DFT results

According to r2SCAN on HSE06 geometries, substitutional Mg on the In site next to substitutional Zn on the In site in cubic indium(III) oxide (-1 charge state, spin-1/2, at In sites with 6 and 6 O neighbors at average distances of 2.18 and 2.19 Å respectively, near-C1 symmetry) (remark: this charge is never the stable one) has a spin population summed over all In atoms of -0.02 electrons, a spin population summed over all Mg atoms of -0.01 electrons, a spin population summed over all O atoms of 1.02 electrons and a spin population summed over all Zn atoms of 0.01 electrons.

According to PBEsol on HSE06 geometries, In on P's site in zinc-blende InP (F-43m) (charge +1, spin 3/2, about Td symmetry) has a spin population summed over all In atoms of 1.83 electrons and a spin population summed over all P atoms of 1.17 electrons.